Calculated properties

Formula  Symmetry  Case  Functional  Result
CoGa2Al6  Immm  (001) surface, 12.5 Å film  DFT (PBEsol)  density of states within about 0.2 eV of the Fermi level 0.423 states/eV per atom
Ti2Ag5  I4/mmm  (110) surface, 10.2 Å film  r2SCAN meta-GGA  density of states within about 0.2 eV of the Fermi level 0.664 states/eV per atom
VIrAl2  Fm-3m  (110) surface, 4.3 Å film  PBEsol+SOC  density of states within about 0.2 eV of the Fermi level 1.060 states/eV per atom; largest spin moment on one atom 1.286 μB; largest orbital moment on one atom, in size 0.028 μB
ScPd4Au  Cmmm  (100) surface, 8.0 Å film  MVS  density of states within about 0.2 eV of the Fermi level 0.412 states/eV per atom